First-principles data

compound, system, functional, remark, result
unsupported 8-cation-layer (011) slab cleaved from ferroelectric o-Hf0.5Zr0.5O2 (Pca21), "polar axis c, Hf and Zr in alternate planes, with 1 × (Cl⁻ added on the positive face and H⁺ added on the negative face) per 37 Å² cell", r²SCAN+rVV10, not checked against measurements, mean QTAIM charge of the cations in cation plane 1 from the surface at the positive end of the polarization 2.60 e; mean QTAIM charge of the cations in cation plane 2 from the surface at the positive end of the polarization 2.65 e; mean QTAIM charge of the cations in cation plane 3 from the surface at the positive end of the polarization 2.66 e; mean QTAIM charge of the cations in cation plane 4 from the surface at the positive end of the polarization 2.67 e; mean QTAIM charge of the cations in cation plane 5 from the surface at the positive end of the polarization 2.67 e; mean QTAIM charge of the cations in cation plane 6 from the surface at the positive end of the polarization 2.67 e
isolated slab with 16 metal-atom layers built from bulk P42/nmc ZrO2 in the (112) orientation, "indexed on a 3.6 × 3.6 × 5.2 Å cell, bare", r²SCAN+rVV10, not checked against measurements, "average Bader charge per cation in cation layer 1 from each surface, both sides averaged 2.60 e; average Bader charge per cation in cation layer 2 from each surface, both sides averaged 2.66 e; average Bader charge per cation in cation layer 3 from each surface, both sides averaged 2.69 e; average Bader charge per cation in cation layer 4 from each surface, both sides averaged 2.68 e; average Bader charge per cation in cation layer 5 from each surface, both sides averaged 2.69 e; average Bader charge per cation in cation layer 6 from each surface, both sides averaged 2.69 e"
isolated slab with 8 metal-atom layers built from bulk P42/nmc HfO2 in the (100) orientation, "indexed on a 3.6 × 3.6 × 5.2 Å cell, with 3 NH3 taken up on each face per 37 Å² cell", r²SCAN+rVV10, not checked against measurements; some molecules are loosely bound and turn easily; sensitive to the arrangement of H, "avg. cation Bader charge, cation layer no. 1 from higher-vacuum-level surface 2.63 e; avg. cation Bader charge, cation layer no. 2 from higher-vacuum-level surface 2.67 e; avg. cation Bader charge, cation layer no. 3 from higher-vacuum-level surface 2.67 e; avg. cation Bader charge, cation layer no. 4 from higher-vacuum-level surface 2.68 e; avg. cation Bader charge, cation layer no. 5 from higher-vacuum-level surface 2.68 e; avg. cation Bader charge, cation layer no. 6 from higher-vacuum-level surface 2.67 e"